Si(111), with one H on each top Si atom, after adsorbing 3.5 HF per nm², removal of one surface atom as SiF2(g), 1.15 nm² cell
functional: rev-vdW-DF2//r2SCAN+rVV10
remark: not checked against measurements; a rebuilt layer, which a real surface needn't reach; an upper bound
energy cost of removal at the easiest site found, with any ligands abstracted from the surface: 2.00 eV